We ran rev-vdW-DF2 on the band of the Al-O stretch of OH bonded to two Al (mixed with the rock of CH3 bonded to Si; antisymmetric Si-C stretch of CH3 bonded to Si; one mode per cell) at the reacting site before the step O-SiMe3* + ZnEt2 → O-ZnEt* + SiMe3Et (earlier: SiMe3(NMe2) binds at O-H and loses NMe2 as HNMe2) on hydroxylated alpha-Al2O3 (0001) carrying 15.3 × 10¹⁴ bridging OH/cm² (1.4 nm² cell) (remark: such values missed their lab check in r2SCAN+rVV10) and found that its harmonic normal-mode frequency is 640 1/cm.

We ran DFT (LDA) on aluminum and molybdenum co-doped ZrO2, antipolar orthorhombic phase (Pbca), at 12.5% and 6.25% of cation sites, respectively (stress-free, one quasi-random Zr26Al4Mo2O64 cell) (remark: not checked against measurements; the monoclinic phase is strongly distorted) and found that its energy relative to the monoclinic phase is 71.5 meV per formula unit.